Formula & Case & Method & Remark & ⁶⁷Zn quadrupole coupling constant (C_Q) [MHz] & Asymmetry parameter η of the electric field gradient tensor \\
\hline
amorphous InGaZnO4 (cooled at 3 K/ps) & Zn atom (bonded to 4 O; 3.40 Å from the defect) at interstitial H (charge -1; as H on metal; nearest metals Zn at 1.6 Å, Zn at 1.9 Å, In at 2.5 Å, Zn at 2.7 Å and In at 2.8 Å) & r2SCAN & such values missed their lab check; a learned potential made the glass; usually not the lowest form at this charge; includes a lasting rearrangement of the glass & -23.0 & 0.14 \\